With r2SCAN, we obtain for BaCa2Ge3O9 (space group P-1) a stiffness matrix element C24 of -1.0 GPa, a stiffness matrix element C25 of 3.0 GPa, a stiffness matrix element C26 of 3.3 GPa, a stiffness matrix element C34 of -4.8 GPa, a stiffness matrix element C35 of -7.0 GPa and a stiffness matrix element C36 of 3.4 GPa.